Calculated properties

| compound | space group | system | theory | remark | result |
|---|---|---|---|---|---|
| gaseous NiF(acac) | - | name: (acetylacetonato)fluoronickel | G0W0@ωB97X-D3(BJ)//ωB97X-D3(BJ) | not checked against measurements | ionisation energy of occupied level 13, counted from the highest, degenerate levels grouped 12.6 eV; ionisation energy of occupied level 14, counted from the highest, degenerate levels grouped 12.8 eV; ionisation energy of occupied level 15, counted from the highest, degenerate levels grouped 12.8 eV; ionisation energy of occupied level 16, counted from the highest, degenerate levels grouped 13.3 eV; ionisation energy of occupied level 17, counted from the highest, degenerate levels grouped 13.7 eV; ionisation energy of occupied level 18, counted from the highest, degenerate levels grouped 13.7 eV |
| cubic O3Y2 | #206 | Ge–H complex (Ge_Y–H_i), charge 0, C1 symmetry, local vibrational mode: the 2nd highest of 3, a bend or wag of H across its bond to O | PBEsol at r²SCAN's lattice | - | vibrational frequency in the harmonic approximation 846 cm^-1 |
| In_3 cluster on the bare TiSi2(001) surface of the C54 phase | - | most stable of the structures adsorbed flat | r²SCAN+rVV10 | the thin slab distorts; the surface is metastable, as it has a lower form | minimum In-In interatomic distance in the cluster 2.93 Å; shortest distance to a surface Si atom 2.66 Å; cluster net charge from Bader analysis -0.01 e; cluster net spin magnetic moment from Hirshfeld analysis 0.0 μB; cluster–support adhesion energy, E_adh (gas-phase cluster fixed in the adsorbed geometry as reference, positive for binding) 5.29 eV |
| hydroxylated wurtzite ZnO(0001) surface with 5.6 OH per nm² in bridge sites | - | I atom (bonded to Si; accepting an H bond from O) of intact adsorbed SiH2I2, at a coverage of 0.92/nm² | HSE06 ΔSCF on r²SCAN+rVV10 geometries | not checked against measurements; the slab has an unscreened polarization field; at best metastable, as a reacted form is lower; a bond of the surface opens | I 3d5/2 binding energy shift relative to I bonded to Si in gas-phase SiH2I2 -4.87 eV |
| uncovered (-111) face of HfO2 in the monoclinic phase | - | one impact of a neutral 50 eV Ar atom, tilted 30° from normal incidence, impact parameter 0.55 Å relative to Hf 1.2 Å under the top and 1.68 Å relative to O 0.6 Å under the top, 0 K, at the instant of greatest force acting on the projectile | r²SCAN+rVV10 on r²SCAN geometries | not checked against measurements; one trajectory, not a mean | potential energy U, with U = 0 for the slab at rest and the projectile infinitely far away 36.83 eV |
| Si(100)-(2×1) with Br-saturated dimers (1 Br on each dimer Si) | - | one impact of a neutral 75 eV Ar atom, vertical incidence, aimed 0.1 Å from the highest Si, line passing 0.77 Å from an Br at z = +2.1 Å and 0.10 Å from an Si at z = 0 (z up from the top), slab 0 K, at the projectile's peak force | r²SCAN molecular dynamics | one trajectory, not a mean | force on the bombarding species 114.5 eV/Å; nearest-neighbour projectile–Br separation dNN 1.35 Å; signed depth of the projectile from the uppermost host atom (positive downward) -2.93 Å |
| Zn2SnO4 (P4122) with Ce on 12.5% of the Zn sites (3.1×10²¹ cm⁻³) | - | periodic array of neutral dopants, site beside 4 O, at the undoped r2SCAN lattice, no spin-orbit coupling | TASK on r²SCAN geometries | the same calculation in HSE06 missed its lab check | absorption-edge blueshift of the pristine host in the rigid-band approximation (RBA) at equivalent electron doping 1.800 eV; Drude effective mass of the dopant-free host with as many conduction electrons, modelled with rigid bands 0.619 m0; unscreened Drude plasma frequency of the pure host with equivalent rigid-band electron doping 2.62 eV |
| single interstitial Ge atom in a-Si2N2O | - | charge state q = +2, electron chemical potential at midgap, average over the cells' most stable sites | PBEsol on r²SCAN geometries | not checked against measurements; a learned potential made the glass; the guest binds to a flaw of the glass in some cells | solution energy with respect to elemental bulk Ge 2.77 eV; solution energy relative to an isolated Ge atom -1.38 eV |
| silylated a-SiO2 (OSiMe3: 2.1 nm⁻², OH: 2.1 nm⁻²) | - | etch step (*O)3Si(OH) + HF(g) + HF(g) → (*O)2SiF(OH) + *OH + HF(g) (HF breaking the Si-O back bond, with a second HF as the proton's relay), at the Si atom initially coordinated to four O atoms at 1.60, 1.61, 1.62 and 1.65 Å, breaking the 1.60 Å bond, 1.45 nm² supercell | HSE06-D3(BJ)//r²SCAN+rVV10 with a ωB97M-V cluster correction | r2SCAN+rVV10 missed its lab check on barriers; a higher saddle may lie on the way; one patch of a glass that a learned potential made; one site of one small amorphous model | activation barrier relative to the adsorbed reactants 1.52 eV; transition-state energy relative to the separated reactants 0.54 eV; reverse barrier from the adsorbed products 0.44 eV |
| the reaction 5 MoH2Cp2(g) + 3 SiH3CH3(g) → Mo5Si3(s) + 53/5 CpH(g) + 36/5 H2(g) | - | - | optB88-vdW//rev-vdW-DF2 | this method missed its lab check, putting depositions too far uphill | ZPE-uncorrected reaction energy (electronic energies only) 0.70 eV; ΔG at 200 °C with each gas at 1 bar -6.13 eV; ΔG at 300 °C with each gas at 1 bar -7.50 eV; ΔG at 400 °C with each gas at 1 bar -8.85 eV |
| diamond-cubic Ge | - | substitutional Nb impurity, neutral charge state, 1 unpaired electron, off-site Nb, resembling a vacancy–interstitial pair | DFT (r2SCAN) | rough, as its electronic state depends on the k-points | minimum principal value of the onsite force-constant tensor Φii of the niobium atom 10.9 eV/Å²; on-site IFC of Nb (intermediate axis) 11.5 eV/Å²; on-site IFC of Nb (stiffest axis) 15.7 eV/Å² |
| SrTiO3(001) (tetragonal, TiO2-terminated), starting from the bare surface, with 5.0 O per square nanometre exchanged for 2 Br apiece | - | reaction O(surface) + 2 HBr(g) → 2 Br(surface) + H2O(g), 1.21 nm² slab cell | RPBE//r²SCAN+rVV10 | not checked against measurements; a rebuilt layer, which a real surface needn't reach | mean energy change of the reaction on going from zero to this coverage -0.84 eV; average reaction energy from 2.5 per nm² to this coverage -0.29 eV |
| added indium atom in amorphous SiOₓ at x = 1.75 | - | averaged over the lowest-energy site in each cell | DD-PBE0 on r²SCAN geometries | not checked against measurements; the glass is a bond-switching model; a charge between them is left out, as it didn't stay on the guest | transition level (3+/1+) above Ev 1.88 eV |
| adsorbate-free Cu(111) | - | F atom (bonded to I, and to Cu of the surface; F-I 2.01 Å, F-surface Cu 2.27 Å; one of 2 alike) of intact adsorbed IF5, at a coverage of 1.14/nm² | RPBE ΔSCF on r²SCAN+rVV10 geometries | not checked against measurements; partly dissociated, with a bond stretched by over 18% | ΔEB(F 1s) + Φ(adsorbate-free surface), relative to the average over 5 F bonded to I in gaseous IF5 -4.58 eV |
| a Si dangling bond (backed by three Si) with N in place of the Si near the interface of Si2N2O on Si(001) | - | 1.0 Å into the Si from interface 2 | hybrid DFT (HSE06) | one site in one model | spin-only total magnetic moment of the supercell, charge state -2 0.00 μB; nearest-neighbor distance of the N atom, to Si, charge state -2 1.683 Å; IAO atomic charge of N for the defect in charge state -2 -1.09 e |
| ordered Hf0.5Zr0.5O2 | #7 | Mg–Y complex (Mg_Hf–Y_Hf), polar orthorhombic phase, Hf and Zr in alternate (001) planes, charge 0, spin 1/2, about C1 symmetry, nucleus: Hf with 8 O at 2.04 to 2.63 Å, 2.63 Å from the atom with the most spin | hybrid DFT (HSE06) | a lower, rearranged state exists; the isotropic part lacks core polarization | isotropic hyperfine coupling constant of ¹⁷⁷Hf -10.3 MHz; dipolar ¹⁷⁷Hf hyperfine coupling constant T (A∥ = a_iso + 2T) -0.46 MHz |
| YAG (Al5O12Y3) | #230 | interstitial Ag | DFT (r2SCAN) | the spin is unsure; a lower state may be missing; the guest may have taken a host atom's site | unpaired-spin count for q = -1 0.0 |
| titanium nitride TiN | #225 | (7 11 9)-oriented surface, stepped surface vicinal to Ti-ended (111), unreconstructed, first excited edge termination in PBEsol at mid-range μ, 2-fold coordinated Ti as least-coordinated atom, stoichiometric edge | DFT-PBEsol | not checked against measurements | surface formation energy (chemical potentials midway between the pure elements' limits) 3.97 J/m^2 |
| bare Ti(0001) substrate | - | ordered monolayer of the amine C12H27N (R-NH2 → RNH2*, R = dodecyl) | BEEF-vdW on rev-vdW-DF2 geometries | not checked against measurements; r2SCAN+rVV10's magnetism here may be an artefact; a small difference, which magnifies errors; at one density or more, without spin, though the layer may be magnetic | energy change per molecule added on taking the packing density from 3.85 to 4.49 per nm² (negative if energy is released) -1.9 eV; energy change per molecule added on taking the packing density from 4.49 to 5.39 per nm² (negative if energy is released) 0.5 eV |
| β-Ga2O3 | C2/m | Be on Ga's site next to Fe on Ga's site, charge +1, at a 4-fold site of Ga and a 6-fold site of Ga, C1 symmetry | DFT (r2SCAN) | - | mean separation of the defect's beryllium atom from 3 neighbouring oxygen atoms 1.584 Å; total spin magnetic moment 3 μB |
| the reaction IrF2* + H* → IrF* + HF* on Ir(100) | - | - | harmonic transition-state theory on rev-vdW-DF2 | this method missed its lab check on barriers | log10 of the forward rate constant in s⁻¹ at 200 °C, per site at unit coverages 7.5; log10 of the forward rate constant in s⁻¹ at 300 °C, per site at unit coverages 8.5; log10 of the forward rate constant in s⁻¹ at 400 °C, per site at unit coverages 9.1; log10 of the reverse rate constant in s⁻¹ at 300 °C, per site at unit coverages 5.0 |
| α-Al2O3 | #167 | Ga–O complex (Ga_Al–O_i), charge +1, spin 1/2, about C1 symmetry, nucleus: O with 1 O at 1.32 Å and 1 Al at 1.77 Å, part of the defect and with the most spin | hybrid DFT (HSE06) | - | integrated p spin density inside the atomic PAW sphere 0.469 electrons |
| hydrogen-terminated 4H-SiC(0001) with one Si-H bond per top-layer Si atom | - | etch step (*C)3Si• + SF6(g) → (*C)3SiF + SF5(g) (the dangling bond taking F from SF6), A_cell = 0.98 nm² | HSE06-D3(BJ)//r²SCAN+rVV10 | this method missed its lab check on barriers; on the hexagonally stacked one of this polytype's two terraces; semilocal DFT tends to lower or remove radicals' barriers | activation barrier relative to the adsorbed reactants 0.34 eV; transition-state energy relative to the separated reactants 0.18 eV; reverse barrier from the adsorbed products 2.68 eV; overall energy barrier (largest increase from any state to a subsequent one, including desorption) 0.34 eV |
| amorphous In-Ga-Zn oxide (In:Ga:Zn = 2:3:1) | - | In atom (neighbours O at 2.13, 2.14, 2.16, 2.19, 2.19 and 2.62 Å; nearest metal Ga at 3.04 Å; 1.94 Å from the defect) at an O vacancy (charge +2; the missing O was bonded to 1 In and 2 Ga; nearest metals In at 1.9 Å, Ga at 2.5 Å, Ga at 2.6 Å, Ga at 3.0 Å and Ga at 3.3 Å) | LAK on r²SCAN geometries | such values missed their lab check, which had only other elements; a learned potential made the glass | ¹¹⁵In quadrupole coupling C_Q (eQV_zz/h) 306 MHz; electric field gradient asymmetry parameter 0.24 |